{"formula": "ordered HgS0.6Te0.4", "sg": "#8", "case": "neutral V_S defect (site 2 of 3), 30-atom cell, from the pure elements", "xc": "rev-vdW-DF2", "remark": "doubtful: it includes the strain energy of another functional's geometry", "formation enthalpy [eV]": 0.97}
{"formula": "sinoite (Si2N2O)", "case": "neutral V_N defect, 30-atom cell, from the pure elements", "xc": "SevenNet-l3i5 (machine-learned potential)", "formation enthalpy [eV]": 4.63}
{"formula": "C49 HfSi2", "case": "neutral V_Si defect (next to 6 Hf and 2 Si), 30-atom cell, Si-rich", "xc": "WC", "remark": "doubtful: it includes the strain energy of another functional's geometry", "formation enthalpy [eV]": 1.09}
{"formula": "Al1 B1 Sb2", "sg": "#160", "case": "neutral V_Al defect, 28-atom cell, from the pure elements", "xc": "MACE-MPA-0 (machine-learned potential)", "formation enthalpy [eV]": 0.26}
{"formula": "S3 Ti1", "case": "neutral V_S defect (4-fold site) in a sheet, 32-atom cell, S-rich", "xc": "PBEsol", "remark": "doubtful", "formation enthalpy [eV]": 2.59}
{"formula": "Mo1 Se2 Ta1 Te2", "sg": "#187", "case": "neutral Te_i defect, 24-atom cell, from the pure elements", "xc": "rev-vdW-DF2", "remark": "doubtful: the cells may differ in a second way, such as a distortion that only some of them made, so their differences needn't come from the stated change", "formation enthalpy [eV]": 2.96}
{"formula": "Ag1 Li2 Sn1", "sg": "#216", "case": "neutral V_Ag defect, 32-atom cell, from the pure elements", "xc": "revPBE", "formation enthalpy [eV]": 1.07}
{"formula": "Al1 Nb1 O4", "sg": "#60", "case": "neutral O_i defect, 48-atom cell, from the pure elements", "xc": "PBEsol", "formation enthalpy [eV]": 2.34}